{"compound": "monoclinic Hf2S8TiZr", "space_group": "P2/m, no. 10", "system": "freestanding sheet, 3-layer-thick film", "method": "vdW-DF-C09", "remark": "doubtful", "mean electron effective mass [electron masses]": 0.54}